Calculated properties

Al6PdLa2(10-10) in P-3m1, #164, 5.2-Å-thick slab; TASK (remark: doubtful); average DOS within approximately ±0.2 eV of the Fermi level: 0.395 states/eV per atom
Cu4Ni2Y, slab model of the (101) surface, thickness t ≈ 8 Å (ordered-cell indices), Ag substitution at the outermost Cu sites; PBEsol; average DOS within approximately ±0.2 eV of the Fermi level: 0.613 states/eV per atom
Y2Mg6Ca in P6/mmm, #191; r2SCAN-L; average DOS within approximately ±0.2 eV of the Fermi level: 0.909 states/eV per atom
ZrPdSb2, slab model of the (100) surface, roughly 8 angstroms thick, using the ordered phase's crystallographic axes; r2SCAN; average DOS within approximately ±0.2 eV of the Fermi level: 0.643 states/eV per atom
Bi2InSe4 in R-3m, #166, two-dimensional crystal, 1L; r2SCAN+D3(BJ); average DOS within approximately ±0.2 eV of the Fermi level: 0.682 states/eV per atom
CoMnS3 in P21/m, (010) surface, 9.8 Å film; LDA (remark: doubtful); average DOS within approximately ±0.2 eV of the Fermi level: 0.655 states/eV per atom; spin polarisation in the vicinity of the Fermi level: -8.58 %; largest single-site spin moment (m_max): 1.841 μB
ScTeSe4 in C2/m, sheet, 2 layers; HSE06+D3(BJ); average DOS within approximately ±0.2 eV of the Fermi level: 0.393 states/eV per atom
NbRh2Zn in I4/mmm, (100) surface, 6.1 Å film; r2SCAN+D3(BJ)-ATM; average DOS within approximately ±0.2 eV of the Fermi level: 0.984 states/eV per atom
Ba4Mg3Ag in P4/mmm, (110) surface, 11.9 Å film; PBEsol; average DOS within approximately ±0.2 eV of the Fermi level: 1.001 states/eV per atom
PdCo3Fe4(1 1 0) in I41/amd, #141, 8.1-Å-thick slab; r2SCAN; average DOS within approximately ±0.2 eV of the Fermi level: 0.538 states/eV per atom; spin polarisation in the vicinity of the Fermi level: -43.56 %; largest single-site spin moment (m_max): 3.282 μB
GaPd2Y, slab model of the (100) surface, approximately 7 Å thick, with Si on the outermost Ga sites; PBEsol (remark: doubtful: the average over energy may be far from the value at the Fermi level itself, and can even change the other way); average DOS within approximately ±0.2 eV of the Fermi level: 0.728 states/eV per atom
Pd3AgCu2 in P-3m1, (10-10) surface, 4.7 Å film; LDA; average DOS within approximately ±0.2 eV of the Fermi level: 0.731 states/eV per atom
Sc6MnGa5 in Immm, (001) surface, 20.8 Å film; HISS; average DOS within approximately ±0.2 eV of the Fermi level: 0.254 states/eV per atom
Cu4Ag5(0 1 0) in Fmmm, #69, 6.1-Å-thick slab; optPBE-vdW (remark: doubtful); average DOS within approximately ±0.2 eV of the Fermi level: 0.389 states/eV per atom
Pd2BaSb2(1 0 0) in P4/nmm, #129, 9.4-Å-thick slab; r2SCAN+SOC; average DOS within approximately ±0.2 eV of the Fermi level: 0.512 states/eV per atom
Ga3PtRu2, slab model of the (010) surface, thickness ≈ 13 Å, indexed as {110} in the underlying cubic cell, Fe substituted for the outermost Ru; r2SCAN (remark: doubtful); average DOS within approximately ±0.2 eV of the Fermi level: 0.319 states/eV per atom
ZnCu2Zr(1 1 0) in Fm-3m, #225, 8.7-Å-thick slab; MS1; average DOS within approximately ±0.2 eV of the Fermi level: 0.414 states/eV per atom
YNiGe2 in Cmcm, (001) surface, 6.2 Å film; PBEsol; average DOS within approximately ±0.2 eV of the Fermi level: 0.818 states/eV per atom
AlNiP, slab model of the (110) surface, thickness t ≈ 12 Å (ordered-cell indices), Ga substitution at the outermost Al sites; PBEsol; average DOS within approximately ±0.2 eV of the Fermi level: 0.302 states/eV per atom
La2NBi in P4/nmm, #129; BLYP; average DOS within approximately ±0.2 eV of the Fermi level: 0.136 states/eV per atom
Co4LaCaAs4(1 0 1) in P4/mmm, #123, 7.4-Å-thick slab; r2SCAN; average DOS within approximately ±0.2 eV of the Fermi level: 0.488 states/eV per atom; spin polarisation in the vicinity of the Fermi level: 6.10 %
Ta4C2N in R-3m, (11-20) surface, 4.7 Å film; LDA; average DOS within approximately ±0.2 eV of the Fermi level: 0.585 states/eV per atom
SrAuAs in P-6m2, (11-20) surface, 11.0 Å film; r2SCAN+rVV10; average DOS within approximately ±0.2 eV of the Fermi level: 0.166 states/eV per atom
Tl2Pd(1 0 1) in I4/mcm, #140, 6.5-Å-thick slab; r2SCAN; average DOS within approximately ±0.2 eV of the Fermi level: 0.477 states/eV per atom
Sn2RuY, slab model of the (001) surface, thickness t ≈ 11 Å (ordered-cell indices), In substitution at the outermost Sn sites; r2SCAN; average DOS within approximately ±0.2 eV of the Fermi level: 0.606 states/eV per atom
NbRh2Al3 in P4/mmm, (110) surface, 4.2 Å film; HSE06; average DOS within approximately ±0.2 eV of the Fermi level: 0.372 states/eV per atom
VTiO4(1 1 0) in Pmma, #51, 4.0-Å-thick slab; WC; average DOS within approximately ±0.2 eV of the Fermi level: 0.312 states/eV per atom; spin polarisation in the vicinity of the Fermi level: 57.96 %; largest single-site spin moment (m_max): 0.887 μB
Pd2HfP2 in P-3m1, #164; HSE06; average DOS within approximately ±0.2 eV of the Fermi level: 0.507 states/eV per atom
Ga4CuRh3(1 0 0) in I4/mmm, #139, 6.0-Å-thick slab; PBEsol; average DOS within approximately ±0.2 eV of the Fermi level: 0.522 states/eV per atom
Sc5Ru4In in P4/mmm, (110) surface, 9.1 Å film; r2SCAN+D3(BJ)-ATM; average DOS within approximately ±0.2 eV of the Fermi level: 0.710 states/eV per atom
Y2Ge3 in Immm, (001) surface, 12.5 Å film; LDA; average DOS within approximately ±0.2 eV of the Fermi level: 0.631 states/eV per atom
Ca3RhCu in Pmmn; SOGGA (remark: doubtful); average DOS within approximately ±0.2 eV of the Fermi level: 0.560 states/eV per atom